Simulation summary

According to LDA, rock-salt MgO:Y with 2 Y_Mg and 1 Mg vacancy in 16 formula units (lowest arrangement found, stress-free, space group C2, pseudocubic axes a ≤ b ≤ c, single domain at 0 K and fixed strain) (remark: the same calculation in r2SCAN+rVV10 missed its lab check; r2SCAN+rVV10 misses the rise in permittivity seen in real (Be,Mg)O films) has a ⟨εs⟩ of 12.9, an a-axis static dielectric constant of 11.5, a total (electronic + ionic) dielectric constant along b of 13.6 and a static dielectric constant along c of 13.6. At the LDA level, polar orthorhombic (Pca21) HfO2 with Y on 3.12% of the cation sites and V on 3.12% of the cation sites (stress-free, one quasi-random Hf30YVO64 cell) shows a tr(ε^S)/3 (static, relative) of 25.6, a static dielectric constant along the long a axis at fixed strain of 23.4, a κ along b (static, fixed strain) of 27.4 and a polar-axis (c) static dielectric constant, strain-clamped of 25.9. According to LDA, monoclinic (P21/c) Hf0.5Zr0.5O2 with Al on 6.25% of cation sites and F on 3.12% of anion sites (stress-free, one quasi-random Hf15Zr15Al2O62F2 cell) has a tr(ε^S)/3 (static, relative) of 18.0, a smallest eigenvalue of the static εr tensor at zero strain change of 14.9, a second-largest principal static permittivity at constant strain of 19.2 and a maximum principal static dielectric constant, strain-clamped of 19.9. According to HSE06, monoclinic (P21/c) ZrO2 with La on 3.12% of cation sites and H on 1.56% of anion sites (stress-free, one quasi-random Zr31LaO63H cell) has a tr(ε^S)/3 (static, relative) of 19.6, a smallest eigenvalue of the static εr tensor at zero strain change of 16.5, a second-largest principal static permittivity at constant strain of 20.4 and a maximum principal static dielectric constant, strain-clamped of 21.9. According to r2SCAN, HfO2:Sr,Nb (3.12 and 6.25 cat%, respectively) in the monoclinic P21/c phase (stress-free, one quasi-random Hf29Nb2SrO64 cell) has a tr(ε^S)/3 (static, relative) of 18.9, a smallest eigenvalue of the static εr tensor at zero strain change of 15.2, a second-largest principal static permittivity at constant strain of 19.9 and a maximum principal static dielectric constant, strain-clamped of 21.7. According to r2SCAN, ZrO2:Pr (Pca2₁, 12.5% cation-site substitution, 3.12% of O sites vacant for charge balance) (stress-free, one quasi-random Zr28Pr4O62 cell) (remark: the polar phase is strongly distorted) has a tr(ε^S)/3 (static, relative) of 30.7, a static dielectric constant along the long a axis at fixed strain of 23.6, a κ along b (static, fixed strain) of 31.9 and a polar-axis (c) static dielectric constant, strain-clamped of 36.5. At the PBEsol level, the polar Pca2₁ phase of ZrO2 with 3.12 cat.% Y and Cl on 1.56% of anion sites (stress-free, one quasi-random Zr31YO63Cl cell) shows a tr(ε^S)/3 (static, relative) of 26.5, a static dielectric constant along the long a axis at fixed strain of 22.8, a κ along b (static, fixed strain) of 28.9 and a polar-axis (c) static dielectric constant, strain-clamped of 27.7. According to LDA, HfO2:La,Si (P21/c monoclinic), La on 12.5% and Si on 6.25% of cation sites, compensating vacancies on 3.12% of O sites (stress-free, one quasi-random Hf26La4Si2O62 cell) (remark: a more distorted form of the stress-free monoclinic phase is lower) has a tr(ε^S)/3 (static, relative) of 17.7, a smallest eigenvalue of the static εr tensor at zero strain change of 15.7, a second-largest principal static permittivity at constant strain of 17.4 and a maximum principal static dielectric constant, strain-clamped of 19.9. At the PBEsol level, polar orthorhombic (Pca21) Hf0.5Zr0.5O2 with Sc on 6.25% of the cation sites and P on 6.25% of the cation sites (stress-free, one quasi-random Hf14Zr14Sc2P2O64 cell) shows a tr(ε^S)/3 (static, relative) of 25.0, a static dielectric constant along the long a axis at fixed strain of 22.6, a κ along b (static, fixed strain) of 25.4 and a polar-axis (c) static dielectric constant, strain-clamped of 27.1. According to PBEsol, a (110) superlattice of perovskite SrTiO3 and CaTiO3 (3 and 1 cation planes in turn, stress-free, space group Pnc2, pseudocubic axes a ≤ b, single domain at 0 K and fixed strain) (remark: the same calculation in r2SCAN+rVV10 missed its lab check; a very soft mode makes the permittivity uncertain normal to the layers; the cell is polar, so this may be a frozen ferroelectric's response; omits the quantum motion that keeps real SrTiO3 non-polar) has a ⟨εs⟩ of 360, a static dielectric constant along the stacking direction of 580, an a-axis static dielectric constant of 500, a total (electronic + ionic) dielectric constant along b of 500 and a static dielectric constant along c of 74.9. At the PBEsol level, perovskite BaZrO3 with 2 substitutional Y_Zr and 1 V_O in 8 formula units (lowest arrangement found, stress-free, space group Pmm2, pseudocubic axes a ≤ b ≤ c, single domain at 0 K and fixed strain) (remark: the same calculation in r2SCAN+rVV10 missed its lab check; the cell is polar, so this may be a frozen ferroelectric's response) shows a ⟨εs⟩ of 44.1, an a-axis static dielectric constant of 50.5, a total (electronic + ionic) dielectric constant along b of 41.8 and a static dielectric constant along c of 39.9. At the r2SCAN+rVV10 with PBEsol's Born charges and ε∞ level, perovskite SrZrO3 with 1 substitutional Zn_Zr and 1 V_O in 8 formula units (lowest arrangement found, stress-free, space group P1, pseudocubic axes a ≤ b ≤ c, single domain at 0 K and fixed strain) (remark: this method missed its lab check) shows a ⟨εs⟩ of 29.3, an a-axis static dielectric constant of 31.5, a total (electronic + ionic) dielectric constant along b of 28.6 and a static dielectric constant along c of 27.8. According to PBEsol, the P21/c monoclinic phase of Hf0.5Zr0.5O2 with Tb dopants at 6.25% of cation sites and charge-neutralizing O vacancies at 1.56% of sites (stress-free, one quasi-random Hf15Zr15Tb2O63 cell) has a tr(ε^S)/3 (static, relative) of 19.1, a smallest eigenvalue of the static εr tensor at zero strain change of 16.1, a second-largest principal static permittivity at constant strain of 19.7 and a maximum principal static dielectric constant, strain-clamped of 21.5. At the r2SCAN+rVV10 level, t-phase Hf0.5Zr0.5O2 (space group P42/nmc) with 6.25 cation% Si and 6.25 cation% Ce (stress-free, one quasi-random Hf14Zr14Si2Ce2O64 cell) (remark: this method missed its lab check; the tetragonal cell is distorted, and is tetragonal only on average; the cell is held, and may deform if free; linear only in small fields; functionals disagree widely) shows a tr(ε^S)/3 (static, relative) of 35.5, a smallest eigenvalue of the static εr tensor at zero strain change of 19.4, a second-largest principal static permittivity at constant strain of 40.4 and a maximum principal static dielectric constant, strain-clamped of 46.6. According to r2SCAN, P21/c HfO2 with N and H substituting for 1.56% and 1.56% of the anions respectively (stress-free, Hf32O62NH cell) has a tr(ε^S)/3 (static, relative) of 17.6, a smallest eigenvalue of the static εr tensor at zero strain change of 14.8, a second-largest principal static permittivity at constant strain of 18.3 and a maximum principal static dielectric constant, strain-clamped of 19.6. According to HSE06, t-phase HfO2 (space group P42/nmc) with 3.12 cation% Sc and 3.12 cation% P (stress-free, one quasi-random Hf30ScPO64 cell) (remark: the same calculation in r2SCAN+rVV10 missed its lab check; the tetragonal cell is distorted, and is tetragonal only on average; the cell is held, and may deform if free; linear only in small fields) has a tr(ε^S)/3 (static, relative) of 38.6, a smallest eigenvalue of the static εr tensor at zero strain change of 21.4, a second-largest principal static permittivity at constant strain of 44.6 and a maximum principal static dielectric constant, strain-clamped of 49.9.